DFT results

CrTaNbC<sub>3</sub> (I4mm, no. 107) by SevenNet-l3i5 (machine-learned potential) → bulk modulus B 307 GPa
CsO3Cl (R3m), on the lattice of RbO3Cl by DFT-LDA → bulk modulus B 50 GPa
Ta2NbAl9 (C2/m) by MACE-MPA-0 (machine-learned potential) → bulk modulus B 161 GPa
HfTi2C3 (I4/mmm) by MACE-MPA-0 (machine-learned potential) → bulk modulus B 244 GPa